Calculated properties

Task: estimate the r2SCAN meta-GGA result for an O atom (bonded to 2 In and 1 Ga; 3.36 Å from the defect) at interstitial H (charge -1; as a hydroxyl; nearest metals Zn at 2.4 Å, In at 2.6 Å, In at 2.6 Å, Zn at 2.8 Å and In at 3.2 Å) in amorphous InGaZnO4 (remark: such values missed their lab check; a learned potential made the glass; it may ionize in a larger cell; metals trap two of the electrons, and in HSE06 such forms are almost never as stable as charge +1; includes a lasting rearrangement of the glass).
Answer: nuclear quadrupole coupling constant C_Q of ¹⁷O 4.19 MHz and electric field gradient asymmetry parameter 0.67